DFT results

Task: estimate the DD-PBE0 on HSE06 geometries result for the (Ga<sub>Al</sub> + C<sub>O</sub>) complex in sapphire (Al<sub>2</sub>O<sub>3</sub>) (charge 0, spin 1, about C1 symmetry, nucleus: Al with 5 O at 1.83 to 2.06 Å and 1 C at 2.08 Å, 2.08 Å from the atom with the most spin).
Answer: ²⁷Al C<sub>Q</sub> -4.34 MHz and atomic spin population (Voronoi partitioning) 0.059 electrons

Q: What does PBEsol on HSE06 geometries give for Li on Al's site next to a vacancy of N in wurtzite AlN (P63mc) (charge -2, spin 1/2, about Cs symmetry, nucleus: Al with 3 N at 1.90 to 1.92 Å, with the most spin)?
A: The ²⁷Al C<sub>Q</sub> is -1.63 MHz and the atomic spin population (Voronoi partitioning) is 0.235 electrons.